Compound	Space group	System	Functional	Result
Bi<sub>2</sub>Ga<sub>2</sub>Sb<sub>2</sub>Te<sub>9</sub>	-	Ge replacing Sb in a sheet, 1 in 4	DFT-PBEsol	substitutional energy 0.58 eV
C<sub>2</sub>CaF<sub>6</sub>O<sub>6</sub>S<sub>2</sub>	No. 148	2D sheet, 2 layers	rVV10	electron affinity 1.78 eV
Sn2GeSi	I-42d	-	r2SCAN+rVV10+SOC	volume 27.6 A^3/atom
LaAu2In2	I4/mmm	-	MACE-MPA-0 (machine-learned potential)	E<sub>form</sub> -0.61 eV per atom